DFT results

ordered AlP₀.₅Sb₀.₅ (11-20) surface (No. 160), 6.2 Å film / BEEF-vdW (remark: doubtful: it includes the strain energy of another functional's geometry) / surface energy σ: 0.67 J/m²
Fe-Pt-Ni compound FePtNi₂ (No. 119), (100)-oriented surface, 7.3 Å film / r2SCAN+rVV10 / surface energy σ: 2.75 J/m²
trirutile zinc tantalate (001) surface, 13.7 Å film / AM05 / surface energy σ: 2.02 J/m²
Ga₄AlN₃P₂ (100) surface (No. 5), 3.8 Å film / HSE06 hybrid DFT (remark: doubtful: it includes the strain energy of another functional's geometry) / surface energy σ: 1.63 J/m²
V3B3C (Cmcm), (001) surface, 5.9 Å film / optB88-vdW (remark: doubtful: it includes the strain energy of another functional's geometry) / surface energy σ: 3.67 J/m²
La2NiRuO6 (P21/c), (010) surface, 11.3 Å film / DFT (PBEsol) (remark: doubtful) / surface energy σ: 1.23 J/m²
Co-Ni-Cu compound Co₂Ni₃Cu (No. 164), (0001)-oriented surface, 18.2 Å film / EAM (force field) / surface energy σ: 1.69 J/m²
barium ruthenium germanide BaRu₂Ge₂ (No. 70), (100)-oriented surface, 7.9 Å film / r2SCAN+SOC (remark: doubtful: it includes the strain energy of another functional's geometry) / surface energy σ: 1.39 J/m²
V2NiCu (P4/mmm), (110) surface, 3.5 Å film / r2SCAN meta-GGA / surface energy σ: 2.51 J/m²
Ti-Pt compound Ti₂Pt₃ (No. 63), (010)-oriented surface, 7.1 Å film / HSE06 hybrid DFT (remark: doubtful: it includes the strain energy of another functional's geometry) / surface energy σ: 1.66 J/m²
lanthanum vanadium nitride LaVN₂ (No. 152), (10-10)-oriented surface, 6.4 Å film / HSE12s (remark: doubtful: it includes the strain energy of another functional's geometry) / surface energy σ: 1.04 J/m²
LaPd₂SbP (100) surface (No. 129), 6.7 Å film / DFT-LDA (remark: doubtful: it includes the strain energy of another functional's geometry) / surface energy σ: 1.19 J/m²
ZrGe₂O₆ (10-11) surface (No. 162), 12.4 Å film / rigid-ion Morse (force field) / surface energy σ: 1.96 J/m²
K2NaSbO4 (I-4), (100) surface, 15.3 Å film / r2SCAN meta-GGA (remark: doubtful: it includes the strain energy of another functional's geometry) / surface energy σ: 0.37 J/m²
wolframite-type magnesium molybdate (001) surface, 9.8 Å film / DFT-LDA (remark: doubtful: it includes the strain energy of another functional's geometry) / surface energy σ: 1.40 J/m²
Rh-Co-Ni compound Rh₂Co₅Ni (No. 160), (11-20)-oriented surface, 3.8 Å film / DFT (PBEsol) / surface energy σ: 2.69 J/m²
Ta-Nb-W compound Ta₂NbW₅ (No. 139), (100)-oriented surface, 11.3 Å film / r2SCAN meta-GGA / surface energy σ: 3.20 J/m²
hafnium zirconium cobalt silicide HfZrCoSi₂ (No. 119), (100)-oriented surface, 5.7 Å film / r2SCAN meta-GGA (remark: doubtful: it includes the strain energy of another functional's geometry) / surface energy σ: 1.75 J/m²
Ca-Ni-In compound CaNiIn₂ (No. 63), (001)-oriented surface, 3.8 Å film / AM05 (remark: doubtful: it includes the strain energy of another functional's geometry) / surface energy σ: 1.23 J/m²
La-Zn-Al compound LaZnAl (No. 62), (110)-oriented surface, 7.9 Å film / r2SCAN meta-GGA / surface energy σ: 1.32 J/m²
Zr-Cd compound ZrCd (No. 129), (110)-oriented surface, 6.5 Å film / r2SCAN+rVV10 / surface energy σ: 1.65 J/m²
Ta2NbAl2 (P4/mbm), (101) surface, 12.4 Å film / r2SCAN+SOC (remark: doubtful: it includes the strain energy of another functional's geometry) / surface energy σ: 2.61 J/m²
tantalum molybdenum arsenide TaMoAs₂ (No. 164), (10-10)-oriented surface, 5.7 Å film / r2SCAN+SOC / surface energy σ: 1.17 J/m²
Ag-Sn compound Ag₅Sn (No. 12), (010)-oriented surface, 8.8 Å film / HISS (remark: doubtful: it includes the strain energy of another functional's geometry) / surface energy σ: 0.83 J/m²